Simulation summary

r²SCAN+rVV10 predicts that La4BCl4 (C2/m) has an imaginary part of the interband dielectric function at 0.5 eV of 25, an imaginary part of the interband dielectric function at 0.75 eV of 16, an imaginary part of the interband dielectric function at 1 eV of 16, an imaginary part of the interband dielectric function at 1.25 eV of 11, an imaginary part of the interband dielectric function at 1.5 eV of 9.0 and an imaginary part of the interband dielectric function at 2 eV of 5.6. GW (G₀W₀@r²SCAN) gives ordered BeSn0.5Ge0.5P2 (I-4) a calculated bandgap energy of 1.81 eV. DFT-r2SCAN predicts that EuRuGa (P4/nmm) has a calculated bandgap energy of 0.00 eV. DFT-r2SCAN gives MoRhIr4 (Cmmm) a ħω_p of 5.91 eV, an rms band velocity at the Fermi level of 5.36 ×10⁵ m/s, a ρ0λ product of 8.29 ×10⁻¹⁶ Ω m², a smallest principal plasma frequency of 4.59 eV, a plasma frequency along the direction where it is highest of 7.07 eV and a ρλ product along the best axis of 6.06 ×10⁻¹⁶ Ω m². DFT-r2SCAN predicts that the cobalt gallium germanide Co5Ga3Ge2 (Cmcm) has a mean Bader basin volume V_Bader of Co of 11.8 Å³, a mean Bader basin volume V_Bader of Ga of 13.4 Å³ and a mean Bader basin volume V_Bader of Ge of 14.9 Å³. DFT-r2SCAN predicts that La2Co2P2N (C2/m) has a ħω_p of 2.87 eV, an rms band velocity at the Fermi level of 2.79 ×10⁵ m/s, a ρ0λ product of 18.5 ×10⁻¹⁶ Ω m², a smallest principal plasma frequency of 2.10 eV, a plasma frequency along the direction where it is highest of 3.42 eV and a ρλ product along the best axis of 13.8 ×10⁻¹⁶ Ω m². DFT-r2SCAN predicts that Ca3Mg4Ga4 intermetallic (Immm) has a V/N of 23.5 A^3/atom. DFT-r2SCAN predicts that TbCu4In intermetallic (F-43m) has a ħω_p of 0.97 eV, an rms band velocity at the Fermi level of 3.83 ×10⁵ m/s and a ρ0λ product of 248 ×10⁻¹⁶ Ω m². r²SCAN+rVV10 gives the rubidium uranium selenide Rb2U2Se5 (Cmce) a local magnetic moment on U of 2.01 μB. r²SCAN+rVV10 predicts that C12H12NO2P (P21) has an energy offset between the first and second valence bands of 0.00 eV. DFT-r2SCAN gives the manganese palladium boride Mn2Pd6B (P4/mmm) a local magnetic moment on Mn of 4.31 μB. DFT-r2SCAN predicts that Nb3WMo8 intermetallic (Immm) has a DOS at EF with SOC of 0.50 per eV per atom. DFT-r2SCAN gives Ac2SbH3 (C2/m) a ⟨q_Bader⟩(Ac) of 1.88 e, a ⟨q_Bader⟩(Sb) of -1.68 e and a ⟨q_Bader⟩(H) of -0.69 e. r²SCAN+rVV10 gives β-Cu2HgI4 (I-42m) a mean Bader basin volume V_Bader of Cu of 16.6 Å³, a mean Bader basin volume V_Bader of Hg of 27.8 Å³ and a mean Bader basin volume V_Bader of I of 40.9 Å³. r²SCAN+rVV10 predicts that the potassium lithium plutonium selenide K2Li2PuSe4 (C2/m) has an absolute value of the nuclear quadrupole coupling constant of lithium of 0.042 MHz and a highest Li NQR frequency of 0.022 MHz. DFT-r2SCAN predicts that Zr3CoGa intermetallic (C2/m) has an absolute value of the nuclear quadrupole coupling constant of gallium of 4.67 MHz and a highest Ga NQR frequency of 2.66 MHz. r²SCAN+rVV10 predicts that the lanthanum gold telluride La3AuTe2 (C2/m) has a La 5d orbital occupancy per atom of 2.2, an occupied La 5d band centre relative to EF of -2.45 eV, a La 4f orbital occupancy per atom of 0.2, an occupied La 4f band centre relative to EF of -2.42 eV, an Au 5d orbital occupancy per atom of 9.5 and an occupied Au 5d band centre relative to EF of -5.10 eV. r²SCAN+U gives C8H8N2Na2O14U (P-1) an energy above the convex hull of 121 meV per atom and a calculated density of 2.91 g/cc. r²SCAN+U predicts that ordered Sr0.5Ca3.5Mn3TiO12 (Amm2) has an effective mass of holes in the b direction of 1.1 mₑ and a hole effective mass along c of 1.3 mₑ. DFT-r2SCAN gives the lanthanum palladium phosphide La2Pd3P (Fmmm) a dNN(Pd–P) of 2.39 Å and a dNN(La–Pd) of 3.14 Å. DFT-r2SCAN gives CaMgPt (Pnma) an imaginary part of the interband dielectric function at 0.5 eV of 53, an imaginary part of the interband dielectric function at 0.75 eV of 29, an imaginary part of the interband dielectric function at 1 eV of 24, an imaginary part of the interband dielectric function at 1.25 eV of 26, an imaginary part of the interband dielectric function at 1.5 eV of 25 and an imaginary part of the interband dielectric function at 2 eV of 19. DFT-r2SCAN gives the lanthanum zinc germanide La5ZnGe2 (I4/mcm) a D(EF) of 0.77 per eV per atom. DFT-r2SCAN predicts that Ba8CaAu4 intermetallic (C2/m) has an elastic stiffness C46 of 1.4 GPa. DFT-r2SCAN predicts that Y3Ru2Ga4 intermetallic (C2/m) has a ratio of absorption cross-section to particle volume for a small sphere suspended in water at wavelengths of 400 to 700 nm of 19 μm²/μm³ and a ratio of absorption cross-section to particle volume for a small sphere suspended in water at wavelengths of 700 to 1350 nm of 5.3 μm²/μm³.